Calculated properties

[r²SCAN-D4//ωB97X-D3(BJ)] product complex for the gas-phase ligand-exchange reaction MoOF4 + Al(C2H5)3 → MoO(C2H5)F3 + Al(C2H5)2F, singlet state (remark: not checked against measurements): enthalpy at 298 K relative to the separated reactants = -200.9 kJ/mol
[PW6B95-D3(BJ)//ωB97X-D3(BJ)] association complex formed by SiHCl(CH3)2 and AlH3 in the gas phase before they exchange ligands to yield SiH2ClCH3 and AlH2(CH3), singlet state (remark: not checked against measurements): enthalpy at 298 K relative to the separated reactants = -46.3 kJ/mol
[PBE0-D3(BJ)//ωB97X-D3(BJ)] encounter complex in the gas-phase protolytic reaction of Ta(OH)3Br2 with H2O yielding Ta(OH)4Br and HBr, singlet state (remark: not checked against measurements): enthalpy at 298 K relative to the separated reactants = -59.6 kJ/mol
[ωB97M-V//ωB97X-D3(BJ)] reactant complex of the gas-phase addition Nb((CH3)3CN)(N(CH3)2)3 + SiH2Cl2 → Nb(SiH2ClNC(CH3)3)(N(CH3)2)3Cl, singlet state (remark: not checked against measurements): enthalpy at 298 K relative to the separated reactants = -48.3 kJ/mol